First-principles data

tetragonal CsK5Mg6F18 (P4/mmm, #123) by r²SCAN+rVV10 -> incompressibility 80 GPa
BaPr2NiO5 (P4/mbm) by r²SCAN -> incompressibility 139 GPa
orthorhombic SrHo2Te4 (Pnma, #62) by r²SCAN+rVV10 -> incompressibility 46 GPa
CaSc4Al6O16 (C2/m) by r²SCAN -> incompressibility 156 GPa
Fe3Ga2 (P4/mmm) by r²SCAN -> incompressibility 148 GPa
orthorhombic Ca6Bi2S9 (Cmcm, #63) by r²SCAN+rVV10 -> incompressibility 63 GPa
trigonal Hf9SbTe17 (P3m1, #156) by r²SCAN -> incompressibility 21 GPa
orthorhombic LiMg2InTe4 (Pmn2_1, #31) by r²SCAN+rVV10 -> incompressibility 32 GPa